Compound	Space group	Case	Method	Remark	Result
AuGaS2	#72	-	HSE06+D3	-	calculated band gap Eg 1.75 eV
Ba2In2O5	#15	neutral In monovacancy, 36-atom simulation cell, with respect to the elemental phases	vdW-DF2	doubtful: it includes the strain energy of another functional's geometry	energy of formation 5.89 eV
Mg2Pd4AuBi	#166	(11-20) surface plane, thickness t = 11.3 Å	AM05	-	calculated band gap Eg 0.00 eV
Co7Ni2Cu	#156	-	r2SCAN+rVV10	-	density of states within about 0.4 eV of the Fermi energy 0.723 states/eV per atom; spin polarization ratio near the Fermi energy -63.12 %; largest on-site spin moment 1.910 μB
Ta2NbSb	#131	neutral Ta on the Nb site, 32-atom simulation cell, with respect to the elemental phases	DFT (PBEsol)	-	energy of formation 0.26 eV
Ag3Br2Cl3	#8	-	hybrid DFT (HSE06)	-	density of states within about 0.4 eV of the Fermi energy 0.257 states/eV per atom
Be2SnSiAs4	#82	-	DFT (PBEsol)	doubtful	mean clamped-ion dielectric constant 12.36; directionally averaged long-wavelength refractive index 3.515
Au12InSi	#148	-	PET-OMAD-S (machine-learned potential)	-	formation energy per atom 0.00 eV/atom
NiCu2Sn4	C2/m	(001) surface, 10.3 Å film	SevenNet-0 (machine-learned potential)	-	surface formation energy 0.44 J m-2
Hf2TiGe2	#12	-	hybrid DFT (HSE06)	-	calculated band gap Eg 0.00 eV
Mg9In2Al	#123	neutral Mg on the In site, 48-atom simulation cell, with respect to the elemental phases	DFT (LDA)	doubtful: it includes the strain energy of another functional's geometry	energy of formation 0.53 eV
Zn7S6Se	R3m	-	hybrid DFT (HSE06)	-	calculated largest spacing between adjacent energy levels near the Fermi level 2.688 eV; calculated highest occupied to lowest unoccupied eigenvalue gap 2.688 eV